formula, symmetry, system, method, result
InTa2, I4/mmm, -, DFT (LDA), density of states N(E) averaged over approximately E_F ± 0.2 eV 0.704 states/eV per atom; mean magnitude of the group velocity on the Fermi surface 3.918 10⁵ m/s
CuNiIrBa, R3m, -0.8% (0001) biaxial strain, r2SCAN+rVV10, density of states N(E) averaged over approximately E_F ± 0.2 eV 0.495 states/eV per atom; elastic strain energy 2.609 meV per atom; mean biaxial stress (tension positive) -2.573 GPa